Calculated properties

Within r²SCAN, AlInCu2S2Se2 (P1) is found to have a volume of 21.3 Å³/atom.
AgCo4Ti5 (P4/mmm) was studied in GGA-PBEsol, where its volume equals 13.4 Å³/atom.
Hf2STe3 (C2/m) was studied in rev-vdW-DF2, where its volume equals 29.4 Å³/atom.
Within GGA-PBEsol, Ni2Mn (P21/m) (+3% [100] uniaxial strain) is found to have a volume of 10.9 Å³/atom.